DFT results

crystal & space group & system & method & remark & result \\
\hline
NiCuMg$_{2}$Ge$_{2}$ & No. 72 & - & PBEsol & without LO-TO splitting & highest-frequency Γ mode without LO–TO splitting 263 cm-1 \\
FeTi$_{5}$N$_{6}$ & No. 12 & (010) surface, 4.5 Å thick film & PBEsol & not the ground state & electronic density of states near the Fermi level (within about 0.2 eV) 0.573 states/eV per atom; spin polarization P close to the Fermi level 21.19 %; largest atomic spin magnetic moment 2.108 μB \\
Ti$_{2}$ZrHf$_{3}$N$_{6}$ & No. 1 & neutral point defect v$_\text{N}$ (next to 2 Hf, 2 Ti and 2 Zr), pure-element reservoirs, 36-atom supercell & PET-OMAD-S (machine-learned potential) & - & ΔE$_{f}$ 3.11 eV \\
NiRh$_{4}$Si$_{2}$ & No. 166 & - & r2SCAN+rVV10 & - & electronic density of states near the Fermi level (within about 0.4 eV) 0.731 states/eV per atom \\
Al$_{2}$Ga$_{3}$B$_{3}$P$_{8}$ & No. 16 & point defect Ge$_\text{Ga}$ (site 2 of 2), 1/6 substitution & r2SCAN+D3(BJ) & doubtful & total spin magnetic moment of the cell 0.184 μB; largest atomic spin magnetic moment 0.018 μB \\
Ca3Mg4Sc & P4/mmm & - & HSE06 & - & calculated electronic band gap 0.00 eV \\
Zn$_{8}$Pd$_{4}$Y & No. 12 & neutral point defect v$_\text{Zn}$ (site 2 of 4), 26-atom host supercell & r2SCAN & - & mean outward relaxation of the nearest neighbours around the defect -0.027 angstrom; greatest distance moved by any host atom 0.406 angstrom \\
Ta2Al3 & - & (100) film, about 9 Å thick, with Cu for the outermost Al & r2SCAN & - & electronic density of states near the Fermi level (within about 0.2 eV) 0.443 states/eV per atom \\